DFT results

| crystal | symmetry | system | functional | remark | result | experiment |
|---|---|---|---|---|---|---|
| V2AlC MAX phase | P63/mmc | - | r2SCAN | - | cell parameter a 2.885 Å; c-axis length 13.119 Å | a = 2.916, c = 13.13 Å |
| gaseous ZrF3 | - | name: zirconium trifluoride | binary-encounter-Bethe (BEB) theory on Hartree-Fock orbitals with an ωB97M-V threshold | not checked against measurements; Hartree-Fock's electronic state may differ from DFT's | peak total electron-impact ionisation cross-section 6.55 Å²; E(σ<sub>max</sub>) for electron-impact ionization 110 eV | - |
| the gas-phase abstraction SiCl(CH3)3 + H → SiCl(CH2)(CH3)2 + H2 | - | - | PW6B95-D3(BJ)//ωB97X-D3(BJ) | the same calculation in ωB97M-V missed its lab check on activation energies | 298 K activation enthalpy for the doublet channel measured from the separated-reactant asymptote 29.8 kJ mol⁻¹ | - |
| amorphous TiO2 with 4.1 OH per nm² | - | reaction Mo(PhEt)2 → Mo(PhEt)* + PhEt (Mo(PhEt)2 = bis(ethylbenzene)molybdenum), 1.46 nm² cell | r2SCAN+rVV10 | one patch of a glass that a learned potential made | product-state length of the newly formed Mo–O bond 2.18 Å | - |